Task: estimate the DD-PBE0 on HSE06 geometries result for an As_C-Cᵢ pair in diamond (carbon) (charge 0, spin 1/2, about Cs symmetry, nucleus: C with 4 C at 1.45 to 1.59 Å, 2.27 Å from the atom with the most spin, mean of 2 alike) (remark: its atoms moved far from the named sites).
Answer: isotropic ¹³C hyperfine coupling constant 29.9 MHz, ¹³C anisotropic hyperfine parameter b (A∥ = a + 2b) 3.46 MHz and atomic spin population (Voronoi partitioning) 0.028 electrons

Q: What does r2SCAN on HSE06 geometries give for Tc_Si in 4H-silicon carbide (4H polytype, charge 0, spin 1/2, on the quasi-cubic site of Si, about C1 symmetry, nucleus: C with 3 Si at 1.87 to 1.88 Å and 1 Tc at 2.04 Å, 2.04 Å from the atom with the most spin) (remark: in a test radical the isotropic part was over 25% off the all-electron value)?
A: The isotropic ¹³C hyperfine coupling constant is -9.14 MHz and the ¹³C anisotropic hyperfine parameter b (A∥ = a + 2b) is 1.81 MHz.